Computed values

Within PBEsol ΔSCF on r2SCAN+rVV10 geometries, a surface Co atom (bonded to 9 Co, and to Se of the adsorbate; 0.1 Å above the adsorbate-free surface's top heavy atom; one of 3 alike) beside reacted H2Se (split into Se (on Co) and 2 × H (on Co)) on pristine Co(0001) (adsorption density 1.19 nm⁻²) (remark: its lab check passed, but had no case like this; its calibration, in a metal, may not carry over; other products may be lower; about the mean of a spin-split line) is found to have a core-level Co 2p3/2 binding energy (from the Fermi level, calibrated to one measured line) of 778.21 eV.